First-principles data

At the DFT-PBEsol level, TaZrW2 in P2/m (on the lattice of TaNbW2) shows an average DOS within approximately ±0.2 eV of the Fermi level of 1.044 states/eV per atom and an avg. Fermi velocity vF of 4.546 10⁵ m/s. At the DFT (LDA) level, TaTiSi₂ in P2₁/m (in the unit cell of HfTiSi₂) shows an average DOS within approximately ±0.2 eV of the Fermi level of 0.585 states/eV per atom. At the rev-vdW-DF2 level, HfTa2C2Si in P3m1 (+4.5% shear strain between [0001] and [1-100]) shows an average DOS within approximately ±0.2 eV of the Fermi level of 0.405 states/eV per atom. At the DFT (r2SCAN) level, PdPtBiI in P3m1 shows an average DOS within approximately ±0.2 eV of the Fermi level of 0.306 states/eV per atom.